DFT results

## initially bare Ir(100), after adsorbing 3.4 F per nm², removal of one surface atom as Ir(g), 1.18 nm² cell
RPBE//r2SCAN+rVV10 results
remark: not checked against measurements; an upper bound
energy of removal at the most favourable site found, using surface ligands where any are needed: 6.71 eV

## HBr/α-MoO$_3$(010) adsorption system (1.5 molecules nm⁻², initially clean surface), removal of one surface atom as H2O(g), cell area 1.29 nm²
HSE06//r2SCAN+rVV10 results
remark: not checked against measurements; an upper bound; the slab may be too thin
energy of removal at the most favourable site found, using surface ligands where any are needed: 1.12 eV

## GaN(10-10) with one OH on each top Ga and one H on each top N, after adsorption of 8.1 HF per nm², removal of one surface atom as GaF3(g), cell area 0.99 nm²
r2SCAN+rVV10 results
remark: not checked against measurements; a rebuilt layer, which a real surface needn't reach; an upper bound
energy of removal at the most favourable site found, using surface ligands where any are needed: 4.59 eV

## 4H-SiC(0001), with one H on each top Si atom, after replacing 6.1 H per nm² by I, removal of one surface atom as SiI4(g), 0.98 nm² cell
rev-vdW-DF2//r2SCAN+rVV10 results
remark: not checked against measurements; an upper bound; on the hexagonally stacked one of this polytype's two terraces
energy of removal at the most favourable site found, using surface ligands where any are needed: 7.29 eV